crystal	system	theory	remark	minimum energy thermochemically required for the reaction at 0 K [eV]
dissociative electron attachment to gas-phase Co(CO)(NO)(N2) producing Co(NO)(N2)⁻ and CO	-	B2GP-PLYP-D3(BJ)//ωB97X-D3(BJ)	not checked against measurements	0.20
the gas-phase dissociative ionization e⁻ + Mo(NtBu)2(OH)2 → Mo(NtBu)2(OH)⁺ + OH + 2 e⁻	-	B2GP-PLYP-D3(BJ)//ωB97X-D3(BJ)	not checked against measurements	11.20
electron-impact ion-pair formation from gas-phase SOF3 giving SF3⁺ and O⁻	-	r²SCAN-D4//ωB97X-D3(BJ)	not checked against measurements	11.24
SiH3⁻ formation via the gas-phase ion-pair process Rh(SiH3) + e → SiH3⁻ + Rh⁺ + e	-	ωB97M-V//ωB97X-D3(BJ)	not checked against measurements; an atom's spin-orbit lowering may be too small	8.58
the gas-phase dissociative electron attachment e⁻ + AsCl2(OtBu) → AsCl2⁻ + OtBu	-	r²SCAN-D4//ωB97X-D3(BJ)	not checked against measurements; a ground state's spin is unsure	1.33
gas-phase dissociative ionization e⁻ + SiMe2(OMe)2 → SiMe2(OMe)⁺ + OCH3 + 2 e⁻	-	ωB97M-V//ωB97X-D3(BJ)	not checked against measurements	11.05
gas-phase dissociative electron attachment e⁻ + ZnMe(OEt) → ZnMe⁻ + OEt	-	ωB97M-V//ωB97X-D3(BJ)	not checked against measurements; a structure keeps a stray imaginary mode	2.86
the gas-phase ion-pair formation e⁻ + MgH(iPr) → Mg(iPr)⁺ + H⁻ + e⁻	-	PBE0-D3(BJ)//ωB97X-D3(BJ)	not checked against measurements	8.46
gas-phase dissociative ionization e⁻ + V(OiPr) → V + OiPr⁺ (rearranged) + 2 e⁻	-	PBE0-D3(BJ)//ωB97X-D3(BJ)	not checked against measurements; a ground state's spin is unsure	9.86
gas-phase dissociative electron attachment e⁻ + Si(OMe)3(O2CH) → Si(OMe)3 + O2CH⁻	-	ωB97M-V//ωB97X-D3(BJ)	not checked against measurements	2.12
gas-phase dissociative ionization e⁻ + NEt3 → CH3CH2N(CH2CH2)CH2CH3 + H⁺ + 2 e⁻	parent molecule: triethylamine	ωB97M-V//ωB97X-D3(BJ)	-	17.72
gas-phase dissociative electron attachment e⁻ + CH2FCHF → CHF=CHF + H⁻	parent molecule: 1,2-difluoroethyl radical	r²SCAN-D4//ωB97X-D3(BJ)	not checked against measurements	1.10
the gas-phase ion-pair formation e⁻ + TiOBr2 → TiOBr⁺ + Br⁻ + e⁻	-	B2GP-PLYP-D3(BJ)//ωB97X-D3(BJ)	not checked against measurements	8.57
electron-impact ion-pair formation from gas-phase Ta(SiH3)Cl4 giving Ta(SiH3)Cl3⁺ and Cl⁻	-	B2GP-PLYP-D3(BJ)//ωB97X-D3(BJ)	not checked against measurements	7.48
gas-phase dissociative ionization e⁻ + AcOtBu → tBu + OAc⁺ (rearranged) + 2 e⁻	parent molecule: tert-butyl acetate	r²SCAN-D4//ωB97X-D3(BJ)	-	11.19
the gas-phase dissociative electron attachment e⁻ + Si(NEt2)(OMe)3 → Si(OMe)3⁻ + NEt2	-	ωB97M-V//ωB97X-D3(BJ)	not checked against measurements	2.90